Calculated properties

| Compound | Symmetry | Functional | Calculated band gap Eg [eV] |
|---|---|---|---|
| TiMoCo₂Ge₂ | P4̄m2, No. 115 | DFT-HSE06 | 0.90 |
| TiFe₂Zn | Fm3̄m, No. 225 | DFT-r2SCAN | 0.00 |